Computed values

Rb2Sc2HfTe6 [C2/m]
functional: r²SCAN+rVV10
energy separation between the two highest valence bands: 0.00 eV

RbK3Na2Bi2 [P3m1]
functional: r²SCAN+rVV10
energy separation between the two highest valence bands: 0.00 eV

C2H8Br2Si2 [Pbca]
functional: r²SCAN+rVV10
energy separation between the two highest valence bands: 0.00 eV

NaAsTe2 [C2]
functional: r²SCAN+rVV10
energy separation between the two highest valence bands: 0.07 eV

NaAcNbN3 [C2/c]
functional: r2SCAN
energy separation between the two highest valence bands: 0.23 eV

CsVO2(NO3)2 [P212121]
functional: r2SCAN
energy separation between the two highest valence bands: 0.00 eV

MgTeO4 [Cmmm]
functional: r2SCAN
energy separation between the two highest valence bands: 0.69 eV

RbAgSeO4 [P6_3]
functional: r2SCAN
energy separation between the two highest valence bands: 0.00 eV

LaOS [I4/mmm]
functional: r2SCAN
energy separation between the two highest valence bands: 0.00 eV

C6H12N2O8S3Zn [P2_1]
functional: r²SCAN+rVV10
energy separation between the two highest valence bands: 0.00 eV

C6H2K2N2O4 [Pnma]
functional: r²SCAN+rVV10
energy separation between the two highest valence bands: 0.00 eV

BaNb4O11 [P6_322]
functional: r2SCAN
energy separation between the two highest valence bands: 0.00 eV

K3Na3SnBr8 [R-3m]
functional: r²SCAN+rVV10
energy separation between the two highest valence bands: 1.40 eV

C14H8CdN4O4 [P2_1/c]
functional: r²SCAN+rVV10
energy separation between the two highest valence bands: 0.00 eV

Rb3InP2 [P-1]
functional: r²SCAN+rVV10
energy separation between the two highest valence bands: 0.05 eV

Rb5KF6 [C2/m]
functional: r2SCAN
energy separation between the two highest valence bands: 0.00 eV

Ti2Ru3Sb2 [R3m]
functional: r2SCAN
energy separation between the two highest valence bands: 0.00 eV

Y3Ag3HfSe8 [R-3m]
functional: r²SCAN+rVV10
energy separation between the two highest valence bands: 0.00 eV

KAgHfCl6 [P-31c]
functional: r²SCAN+rVV10
energy separation between the two highest valence bands: 0.00 eV

Ra3SrPo4 [Cmmm]
functional: r²SCAN+rVV10
energy separation between the two highest valence bands: 0.00 eV

AgAlBr2Cl2 [P1]
functional: r²SCAN+rVV10
energy separation between the two highest valence bands: 0.07 eV

NaLuPo2 [R-3m]
functional: r²SCAN+rVV10
energy separation between the two highest valence bands: 0.00 eV

KNaAuBi [P2_1/m]
functional: r²SCAN+rVV10
energy separation between the two highest valence bands: 0.00 eV

CaMgSe2 [R3m]
functional: r2SCAN
energy separation between the two highest valence bands: 0.18 eV

RbNa3Ag2As2 [Pm]
functional: r²SCAN+rVV10
energy separation between the two highest valence bands: 0.14 eV

RbSrSiO3(OH) [P2_1]
functional: r2SCAN
energy separation between the two highest valence bands: 0.00 eV

Ra2AcBiO6 [R-3]
functional: r2SCAN
energy separation between the two highest valence bands: 0.00 eV

Na2Sr3CeO6 [C2/m]
functional: r2SCAN
energy separation between the two highest valence bands: 0.01 eV

Pa(SO4)2I [P-3m1]
functional: r2SCAN
energy separation between the two highest valence bands: 0.00 eV

Cs4Rb3NaCl8 [R-3m]
functional: r²SCAN+rVV10
energy separation between the two highest valence bands: 0.00 eV

Zn4V2O9 [P-3c1]
functional: r2SCAN
energy separation between the two highest valence bands: 0.00 eV

K2Rh2SnO6 [C2/m]
functional: r2SCAN
energy separation between the two highest valence bands: 0.04 eV